Simulation summary

- hydroxylated monoclinic HfO2(-111), with 2.3 terminal OH and 2.3 bridging OH per nm², surface Hf atom (bonded to 6 O, and to Br of the adsorbate; 1.9 Å below the adsorbate-free surface's top heavy atom) beside intact adsorbed Br2, coverage 0.76 per nm²: r²SCAN ΔSCF on r²SCAN+rVV10 geometries (remark: its lab check passed, but had no case like this; less sure for a transition metal in a compound) ΔBE(Hf 4f7/2) vs. the substrate peak 0.16 eV, Hf 4f7/2 initial-state shift vs. the substrate line 0.13 eV, final-state contribution to the Hf 4f7/2 core-level shift relative to the substrate peak 0.03 eV